DFT results

Compound & Symmetry & System & Method & Remark & Result \\
\hline
α-quartz silica & P3_221, No. 154 & S_O–F_i, q = -1 & r2SCAN meta-GGA & such values missed their lab check & initial-state O 1s core-level binding energy shift relative to the pristine crystal for an atom 4.3 Å from the defect center -0.77 eV; initial-state O 1s core-level binding energy shift relative to the pristine crystal for an atom 4.8 Å from the defect center -0.72 eV \\
amorphous InGaZnO4 of low density (5.53 g/cm³) & - & O atom (of a hydroxyl; neighbours Ga at 1.90 Å (which has 4 O), Ga at 2.06 Å (5 O); H at 1.002 Å; 1.0 Å from the defect) at an O vacancy holding two H (charge +2; as one H on metal and a hydroxyl; the missing O was bonded to 1 Ga and 2 Zn; nearest metals Ga at 2.1 Å, Zn at 2.2 Å, Zn at 2.5 Å, Zn at 3.3 Å and Ga at 3.9 Å) & r2SCAN ΔSCF & a learned potential made the glass; without the cell's charged background, about 0.2 eV higher per unit of positive charge & O 1s core-level binding energy shift relative to the O average in the defect-free film 1.83 eV \\